[DFT-PBEsol] boron-doped wurtzite AlN (12.5% of cation sites), fully relaxed, single Al₄₂B₆N₄₈ SQS (remark: the same calculation in HSE06 missed its lab check): calculated Eg (counting any defect levels) = 4.22 eV
[HSE06 on r2SCAN+rVV10 geometries] monoclinic HfO₂ (P21/c), film constrained in plane to the (001) net of the polar phase, biaxially strained by -1%, in its own energetically favored orientation (remark: not checked against measurements): calculated Eg = 5.80 eV
[DFT-HSE06] HfO₂ in the polar orthorhombic Pca2₁ phase with Sr on 6.25% of the cation sublattice, layered by filling adjacent cation planes ⊥ b in turn, and charge-compensating vacancies on 3.12% of O sites, σ = 0, Hf₃₀Sr₂O₆₂ supercell (remark: not checked against measurements): calculated Eg (counting any defect levels) = 5.08 eV
[HSE06 on r2SCAN+rVV10 geometries] perovskite-structured GdScO₃, (001) layer biaxially strained by +1%, P21/m space group (remark: not checked against measurements; 4f levels left out): calculated Eg = 6.33 eV
[HSE06 on r2SCAN+rVV10 geometries] polar Pca2₁ HfO₂ containing Lu on 12.5% of cation sites together with compensating O-site vacancies on 3.12% of O sites, stress-free, single Hf₂₈Lu₄O₆₂ special quasirandom structure, collective polarization reversal through the nonpolar tetragonal intermediate (remark: the tetragonal structure is distorted): calculated Eg (at the transition state) = 5.67 eV
[HSE06 on r2SCAN+rVV10 geometries] C-doped antipolar orthorhombic Pbca HfO₂ with 6.25% of the cation sites occupied by C, fully relaxed, single Hf₃₀C₂O₆₄ SQS (remark: not checked against measurements): calculated Eg (counting any defect levels) = 5.53 eV
[DFT-r2SCAN] cubic zinc-blende GaN with 33.3% of the cations substituted by Er, fully relaxed, single Ga₃₂Er₁₆N₄₈ SQS (remark: the same calculation in HSE06 missed its lab check; 4f levels left out): calculated Eg (counting any defect levels) = 2.23 eV
[DFT-HSE06] wurtzite-type AlN with calcium substituted on 4.17% and silicon on 4.17% of the cation sites, fully relaxed, single Al₄₄Ca₂Si₂N₄₈ SQS (remark: this method missed its lab check): calculated Eg (counting any defect levels) = 4.98 eV
[HSE06 on r2SCAN+rVV10 geometries] 5-layer stack of MoS2 in AbA CaC AbA BcB CbC stacking, stacking listed bottom to top, anions in uppercase (remark: not checked against measurements): calculated Eg = 1.48 eV
[HSE06 on r2SCAN+rVV10 geometries] 3L MoSe₂/WSe₂/WSe₂ (bottom → top, AbA BaB AcA), stacking sequence read from the bottom up, capital letters denote anions, lattice-matched by strain (remark: not checked against measurements): calculated Eg = 1.53 eV
[HSE06 on r2SCAN+rVV10 geometries] perovskite SrTiO₃ with 1 Ti substituting for Sr and 1 Sr vacancy per 8 formula units, lowest-energy configuration found, zero stress, space group P1 (remark: not checked against measurements; functionals give different space groups): calculated Eg = 3.54 eV
[DFT-PBEsol] polar orthorhombic (Pca21) ZrO2 with Ce on 6.25% of the cation sites, clamped to the polar phase's (111) plane at -1% biaxial strain, in its own lowest orientation, one quasi-random Zr30Ce2O64 cell (remark: not checked against measurements): calculated Eg (counting any defect levels) = 2.12 eV
[HSE06 on r2SCAN+rVV10 geometries] polar Pca2₁ HfO₂ containing Sc on 6.25% of cation sites together with compensating O-site vacancies on 1.56% of O sites, (111) epitaxial film, -3% biaxial strain, alloy modeled by one Hf₃₀Sc₂O₆₃ SQS (remark: not checked against measurements): calculated Eg (counting any defect levels) = 4.97 eV
[DFT-r2SCAN] tetragonal (P42/nmc) Hf0.5Zr0.5O2 with uncompensated vacancies on 1.56% of the O sites, clamped to the polar phase's (001) plane at 0% biaxial strain, in its own lowest orientation, one quasi-random Hf16Zr16O63 cell (remark: not checked against measurements): calculated Eg (counting any defect levels) = 1.66 eV
[DFT-PBEsol] yttrium- and tantalum-codoped Hf₀.₅Zr₀.₅O₂, space group Pbcn (No. 60), cation-site fractions 6.25% Y and 6.25% Ta, fully relaxed, single Hf₁₄Zr₁₄Y₂Ta₂O₆₄ SQS (remark: not checked against measurements): calculated Eg (counting any defect levels) = 4.19 eV
[DFT-HSE06] monoclinic (P21/c) Hf0.5Zr0.5O2 with Sc on 6.25% of the cation sites and compensating vacancies on 1.56% of the O sites, stress-free, one quasi-random Hf15Zr15Sc2O63 cell (remark: not checked against measurements): calculated Eg (counting any defect levels) = 5.10 eV